With RPBE//r²SCAN+rVV10, we obtain for the etch reaction NiCl2(s) + 2 SMe2(g) → NiCl2(SMe2)2(g) of solid NiCl2 in R-3m (remark: only r2SCAN+rVV10 has a lab check's verdict; another spin state is close in energy) an overall reaction energy per atom removed of -0.38 eV.

With r²SCAN on HSE06 geometries, we obtain for the point defect Ga(N) in wurtzite GaN in P6_3mc (charge +1, spin 3/2, about C3v symmetry, nucleus: Ga with 4 N at 1.92 to 1.95 Å, 4.99 Å from the atom with the most spin, mean of 6 alike) a quadrupole coupling eQVzz/h of ⁶⁹Ga of -7.64 MHz and a net spin on the atom (in its Voronoi cell) of 0.008 electrons.

With LAK on r²SCAN geometries, we obtain for an O atom (bonded to 2 In and 1 Ga; 2.86 Å from the defect) at an O vacancy (charge 0; the missing O was bonded to 2 Ga and 1 Zn; nearest metals Ga at 1.1 Å, Zn at 2.1 Å, Ga at 2.8 Å, Ga at 3.0 Å and Ga at 3.2 Å) in InGaZnO4 in the amorphous phase (remark: such values missed their lab check; a learned potential made the glass) a quadrupole coupling C_Q of ¹⁷O of 4.88 MHz.

Calculations on the gas-phase dissociation Ir(thd)⁺ → Ir + thd⁺ (rearranged) (thd: 2,2,6,6-tetramethyl-3,5-heptanedionato) with ωB97M-V//ωB97X-D3(BJ) (remark: not checked against measurements; includes a large, rough spin-orbit shift) yield a dissociation energy at 0 K of 2.66 eV.

Calculations on SiI3OCH3 adspecies on the Si termination of NbSi2(10-12) with detailed balance with unit sticking on optB88-vdW//rev-vdW-DF2 (remark: the same calculation in rev-vdW-DF2 missed its lab check on binding energies) yield a log10 of the desorption rate constant in s⁻¹ (200 °C) of 9.3, a log10 of the desorption rate constant in s⁻¹ (300 °C) of 10.8 and a log10 of the desorption rate constant in s⁻¹ (400 °C) of 11.8.

With optB88-vdW//rev-vdW-DF2, we obtain for the surface step HCOOH* + Br* → HCOO* + HBr* on the (321) face of molybdenum (remark: the same calculation in rev-vdW-DF2 missed its lab check) an activation barrier from the separately adsorbed reactants of 1.40 eV.

Calculations on the reaction [Hf(OH)4(H2O)2] + Br⁻ + H⁺ ⇌ [HfBr(OH)3(H2O)2] + H2O in aqueous solution with r²SCAN-D4/SMD//B3LYP-D4 with 12 explicit outer waters (remark: not checked against measurements, and ωB97M-V/SMD's mean absolute error on binding constants is 1.8 log units; a species may have a lower form) yield a log10 of the equilibrium constant at 25 °C of -1.3.

Calculations on an O atom (bonded to 2 In and 1 Zn at 1.90 to 2.11 Å) in amorphous mixed oxide of indium, gallium and zinc in the atomic proportions 5:1:3 (defect-free, melt-quenched sample 1) with DFT (r2SCAN) (remark: such values missed their lab check; a learned potential made the glass) yield a quadrupole coupling C_Q of ¹⁷O of 3.99 MHz and a field-gradient asymmetry η of 0.48.

Calculations on tetrakis(dimethylamido)titanium adsorbed on bare Ru(0001) (1.01 nm² cell) with RPBE//r²SCAN+rVV10 (remark: not checked against measurements; crowded by its periodic images) yield a molecular adsorption energy (negative if bound) of 0.55 eV.

With r²SCAN+rVV10, we obtain for single Mo atom on freestanding pristine monolayer InSe (remark: not checked against measurements; the top is a crossing of two electronic states; the highest hop lies on one face, not in the crossing; assumes that the spin changes freely) a barrier to pass through the sheet from its deepest site of 1.84 eV.

Calculations on Cu hopping between interstitial positions in c-BN (path: the lowest for long-range travel, charge +1) with DFT (r2SCAN) (remark: not checked against measurements) yield a lowest principal value of the saddle's elastic dipole less the ground state's orientation average (positive if it expands the crystal) of -16.5 eV, a middle principal value of the saddle's elastic dipole less the ground state's orientation average (positive if it expands the crystal) of -8.7 eV and a highest principal value of the saddle's elastic dipole less the ground state's orientation average (positive if it expands the crystal) of 16.2 eV.

With optB88-vdW//r²SCAN+rVV10, we obtain for the reaction [C6H6N]* + MoCl5 → Cl* + [C6H6N]MoCl4 at a full inhibitor layer of aniline (bound by aniline + OH* → C6H6N* + H2O; 4.2 per nm²), less one molecule per cell, on amorphous HfO2 with 6.7 OH/nm² (cell footprint 1.19 nm²) (remark: not checked against measurements; in the adsorbed product the ligand only bridges to the surface; one patch of a glass that a learned potential made) a reaction energy (from the separated reactants to the adsorbed products) of -1.23 eV.

With DFT (PBEsol), we obtain for O2 Si1 in P3_121 (α-quartz prototype, biaxial tensile loading, ε_xx = ε_yy, σ_zz = 0, z ⊥ (10-10)) a mean in-plane true stress (at 0.8% biaxial strain) of 0.67 GPa, a mean in-plane true stress (at 2% biaxial strain) of 1.72 GPa, a mean in-plane true stress (at 3% biaxial strain) of 2.63 GPa, a mean in-plane true stress (at 4% biaxial strain) of 3.64 GPa, a mean in-plane true stress (at 4.5% biaxial strain) of 4.22 GPa and a mean in-plane true stress (at 5% biaxial strain) of 4.95 GPa.

Calculations on an O atom (bonded to 4 Zn; 3.02 Å from the defect) at interstitial H (charge -1; as H on metal; nearest metals Zn at 1.7 Å, Zn at 1.8 Å, Zn at 2.6 Å, Zn at 3.3 Å and Zn at 3.3 Å) in amorphous Ga-Zn oxide (Ga:Zn = 1:5) with DFT (r2SCAN) (remark: such values missed their lab check; a learned potential made the glass; usually not the lowest form at this charge) yield a quadrupole coupling C_Q of ¹⁷O of 1.96 MHz and a field-gradient asymmetry η of 0.71.

With CCSD(T)//PBE0-D3(BJ), we obtain for the gas-phase reaction V(OH)4 → V(OH)3 + OH (remark: not checked against measurements; a large T1 diagnostic) a bond dissociation enthalpy at 298 K of 389.4 kJ/mol.

Calculations on the reaction C5H5* → C5H4* + H* (ligand's decomposition on a metal; following CpH → C5H5* + H) on clean rhodium (111) surface (cell cross-section 0.99 nm² parallel to the surface) with r²SCAN+rVV10 (remark: not checked against measurements; r2SCAN+rVV10's magnetism here may be an artefact) yield a reaction energy of 0.66 eV.

Calculations on the reaction Al(CH3)2* + WO2Cl2* → Al(CH3)2Cl* + WO2Cl* on W(110) with harmonic transition-state theory on optB88-vdW//rev-vdW-DF2 (remark: the same calculation in rev-vdW-DF2 missed its lab check on barriers; only an estimate, as no saddle converged) yield a log10 of the backward rate constant in s⁻¹ (300 °C, per site at unit coverages) of 8.5.

Calculations on the point defect Sn(Si) in N2 O1 Si2 in Cmc2_1 (charge -1, spin 1/2, about C1 symmetry, nucleus: N with 2 Si at 1.68 to 1.69 Å and 1 Sn at 2.05 Å, 2.05 Å from the atom with the most spin) with PBEsol on HSE06 geometries (remark: this charge is never the stable one) yield an isotropic ¹⁴N hyperfine coupling a of 21.6 MHz, an axial ¹⁴N hyperfine coupling b (A∥ = a + 2b) of 2.47 MHz, a quadrupole coupling eQVzz/h of ¹⁴N of -1.93 MHz and a net spin on the atom (in its Voronoi cell) of 0.053 electrons.

Calculations on a free-standing Hf0.5Zr0.5O2 slab (parent phase: antipolar orthorhombic Pbca, orientation: (201), cation layers: 3) (Miller indices referred to a 10.0 × 5.2 × 5.1 Å cell, alternating Hf and Zr planes, clean surface) with r²SCAN+rVV10 (remark: this method missed its lab check; the film left that phase as it relaxed, and what it became depends on the search) yield a change from the bulk in the spacing between cation layers 1 and 2 (counted from the face with the higher vacuum level) of -8.3 % and a change from the bulk in the spacing between cation layers 2 and 3 (counted from the face with the higher vacuum level) of -8.0 %.

Calculations on the polar orthorhombic Pca2_1 phase of HfO2 with 12.5% of its cations replaced by Al clustered on neighbouring sites and 3.12% of its O sites vacant for charge compensation (stress-free Hf28Al4O62 supercell, uniform polarization switching with interchange of the polar and nonpolar layers) with r²SCAN+rVV10 (remark: not checked against measurements) yield a switching barrier of 68.3 meV per formula unit, an energy of the reversed state relative to the start, with the dopants left in place of 36.9 meV per formula unit and a spontaneous polarization (half the charge switched along c) of 43.6 μC/cm².

With ωB97M-V/SMD//B3LYP-D4, we obtain for the attack of aqueous HF2⁻ on the SiGe cluster model SiH2(OH)-Si(GeH3)3 with cleavage of the Si–Si bond (3 added explicit waters, c(etchant) = 1 mol/L, along the associative path) (remark: this method missed its lab check) a Gibbs energy of the product complex relative to the separated reactants (25 °C) of -94.7 kJ/mol.

Calculations on the gas-phase dissociative ionization e⁻ + ZnEt(tBu) → ZnEt⁺ + tBu + 2 e⁻ with ωB97M-V//ωB97X-D3(BJ) (remark: not checked against measurements) yield a thermochemical threshold energy at 0 K of 9.46 eV.

Calculations on a Si dangling bond (backed by three C) near the interface of nitrided SiO2 on the polar faces of 4H-SiC (0.7 Å into the 4H-SiC from interface 1, the Si face, (0001), of 4H-SiC against nitrided SiO2, total charge +1, reaction: Si-H → bare Si + H in a nearby bond) with DFT (r2SCAN) (remark: one path at one site in one model; the same calculation in HSE06 missed its lab check) yield an energy of the transition state relative to the neutral passivated site alone and a hole at the valence edge of 4H-SiC of 2.84 eV and an energy of the final state relative to the neutral passivated site alone and a hole at the valence edge of 4H-SiC of 2.73 eV.

With r²SCAN+rVV10 on rescaled rev-vdW-DF2 geometries, we obtain for subsurface O_i in Cu(100) (1.7 oxygen atoms per nm², in the most stable of the sites lying up to 2.15 Å under the surface) (remark: the same calculation in rev-vdW-DF2 missed its lab check on pure metals) an absorption energy (O taken from gaseous H2O minus H2, negative if exothermic) of 2.69 eV and an energy relative to O on the surface of 2.61 eV.